[r2SCAN + one-dimensional multiphonon theory with HSE06 coupling] zinc-blende GaAs in F-43m, Si on As's site next to a vacancy of As, net spin 1 μB at charge +1 and 0 μB at charge 0 (remark: one charge is never the lowest (negative U); one vibration describes it poorly; one charge would lose its carrier to a band; such values missed their lab check badly, and real capture can be far faster): direct MPE hole capture cross section at 300 K (initial charge 0) = 4.1e-19 cm²
[DD-r2SCAN + one-dimensional multiphonon theory with HSE06 coupling] 4H-CSi in P63mc, complex formed by a vanadium atom occupying a Si lattice site and a Si-site vacancy, Si(h) and Si(k) sites, total magnetization 1 μ_B (q = -2) and 0 μ_B (q = -3) (remark: the spin is unsure; may be a broken-symmetry spin state; such values missed their lab check badly, and real capture can be far faster): direct MPE electron capture cross section at 300 K (initial charge -2) = 1.1e-20 cm²
[HSE06 + one-dimensional multiphonon theory] Si, Au–S defect pair (Au_Si–S_Si), total spin moment of 2 μB in the +1 charge state and 1 μB in the 0 charge state (remark: the spin is unsure; from an extrapolated curve; other routes probably dominate; depends on where the coupling is taken; such values missed their lab check badly, and real capture can be far faster): direct MPE electron capture cross section at 300 K (initial charge +1) = 3.7e-21 cm², direct MPE electron capture cross section at 150 K (initial charge +1) = 5.5e-24 cm², direct MPE electron capture cross section at 450 K (initial charge +1) = 1e-19 cm², electron trapping coefficient at 300 K via direct multiphonon emission, trap charge state +1 prior to capture = 7.7e-14 cm³/s, activation energy of the electron capture cross-section near 300 K, charge state +1 = 0.23 eV
[HSE06 + one-dimensional multiphonon theory] monoclinic HfO2 in P21/c, Sn on Hf's site next to interstitial Li, net spin 0 μB at charge +1 and 1 μB at charge 0 (remark: one charge is never the lowest (negative U); from an extrapolated curve; near or past the s-wave limit, so it only shows fast capture; such values missed their lab check badly, and real capture can be far faster): direct MPE electron capture cross section at 300 K (initial charge +1) = 7.2e-13 cm², direct MPE electron capture cross section at 150 K (initial charge +1) = 1.6e-12 cm², direct MPE electron capture cross section at 450 K (initial charge +1) = 4.3e-13 cm², electron trapping coefficient at 300 K via direct multiphonon emission, trap charge state +1 prior to capture = 6.8e-06 cm³/s, activation energy of the electron capture cross-section near 300 K, charge state +1 = -0.03 eV
[r2SCAN + one-dimensional multiphonon theory with HSE06 coupling] monoclinic GaInO4Zn in P2/m, N–Si defect pair (N_O–Si_Ga), ordered cation arrangement, O site bonded to 2 Ga and 2 Zn at 2.03 Å on average, net magnetization 1 μB (q = +1), 0 μB (q = 0) (remark: such values missed their lab check badly, and real capture can be far faster): direct MPE electron capture cross section at 300 K (initial charge +1) = 1.7e-14 cm²
[r2SCAN + one-dimensional multiphonon theory with HSE06 coupling] GaN, Ca–vacancy defect pair (Ca_Ga–V_Ga), total spin moment of 1 μB in the -1 charge state and 2 μB in the -2 charge state, with a metastable structure in the -2 charge state (remark: one charge is never the lowest (negative U); the pair isn't bound at some charges; one charge would lose its carrier to a band; such values missed their lab check badly, and real capture can be far faster): direct MPE electron capture cross section at 300 K (initial charge -1) = 2.8e-20 cm²
[DD-r2SCAN + one-dimensional multiphonon theory with HSE06 coupling] β-N4Si3, B–Si defect pair (B_Si–Si_N), at the N site with 3 Si neighbors (average distance 1.73 Å), spin moment 1 μB in the +1 charge state and 0 μB in the 0 charge state (remark: the same atoms are lower as another defect; from an extrapolated curve; such values missed their lab check badly, and real capture can be far faster): direct MPE hole capture cross section at 300 K (initial charge 0) = 3.6e-19 cm²
[HSE06 + one-dimensional multiphonon theory] wurtzite AlN in P63mc, Be on Al's site next to a vacancy of N, net spin 0 μB at charge +2 and 1 μB at charge +1 (remark: such values missed their lab check badly, and real capture can be far faster): direct MPE hole capture cross section at 300 K (initial charge +1) = 5.1e-20 cm², direct MPE hole capture cross section at 150 K (initial charge +1) = 5.8e-21 cm², direct MPE hole capture cross section at 450 K (initial charge +1) = 1.4e-19 cm², hole capture coefficient Cp at 300 K by direct multiphonon capture, initial charge state +1 = 4.7e-13 cm³/s, activation energy of the hole capture cross section near 300 K for charge state +1 = 0.07 eV
[r2SCAN + one-dimensional multiphonon theory with HSE06 coupling] zinc-blende CdTe in F-43m, Pd on Cd's site, net spin 3 μB at charge +1 and 2 μB at charge 0 (remark: near or past the s-wave limit, so it only shows fast capture; such values missed their lab check badly, and real capture can be far faster): direct MPE hole capture cross section at 300 K (initial charge 0) = 4e-14 cm²
[r2SCAN + one-dimensional multiphonon theory with HSE06 coupling] α-Al2O3, Te atom occupying an O lattice site (Te_O), total spin moment of 1 μB in the +1 charge state and 0 μB in the 0 charge state (remark: such values missed their lab check badly, and real capture can be far faster): direct MPE hole capture cross section at 300 K (initial charge 0) = 2.8e-22 cm²
[r2SCAN + one-dimensional multiphonon theory with HSE06 coupling] beta-Ga2O3 in C2/m, Be on Ga's site, on the Ga site with 4 O neighbours at a mean 1.84 Å, net spin 2 μB at charge +1 and 1 μB at charge 0 (remark: the same atoms are lower as another defect; one charge would lose its carrier to a band; the host also self-traps holes; from an extrapolated curve; such values missed their lab check badly, and real capture can be far faster): direct MPE hole capture cross section at 300 K (initial charge 0) = 3.1e-19 cm²